Simulation summary

- ScLi3O3 (R-3): r2SCAN meta-GGA E_f -2.66 eV/atom
- SrTb2Se4 (Pnma): HSE06 hybrid DFT E_f -2.19 eV/atom
- ZnIr5Mg2B2 (P4/mbm): r2SCAN meta-GGA E_f -0.51 eV/atom
- ordered Rb0.75Na0.25Pb (Cmcm): r2SCAN+rVV10 E_f -0.33 eV/atom